Computed values

According to MACE-MPA-0 (machine-learned potential), HgS5TeZn5 (P3m1, #156) has a min. optical phonon freq. at Γ (imag. as negative) of 18.36 cm-1.
According to rigid-ion Morse (force field), BaCaMgO8Sn2Sr (P3m1, #156) has a min. optical phonon freq. at Γ (imag. as negative) of -174.6 cm-1.
At the MACE-MPA-0 (machine-learned potential) level, MnSe4Y2 (Fd-3m, #227) shows a min. optical phonon freq. at Γ (imag. as negative) of 45.21 cm-1.
According to PET-MAD-S 1.6 (machine-learned potential), NbO4W (Cmmm, #65) (+4.5% biaxial strain in (001), no Poisson relaxation) has a min. optical phonon freq. at Γ (imag. as negative) of 152.3 cm-1.
According to AM05, SiSn (Fmmm, #69) (-3.6% (010) biaxial strain) has a min. optical phonon freq. at Γ (imag. as negative) of 65.64 cm-1.
According to r²SCAN, a sheet of SnTaTe4 has a min. optical phonon freq. at Γ (imag. as negative) of -32.24 cm-1.
At the GFN1-xTB (tight binding) level, C6NbSi5 (P3m1, #156) shows a min. optical phonon freq. at Γ (imag. as negative) of 76.08 cm-1.
According to LDA, a sheet of antimony tritelluride (Sb2Te3) (isotropic in-plane strain of -3%) has a min. optical phonon freq. at Γ (imag. as negative) of 49.59 cm-1.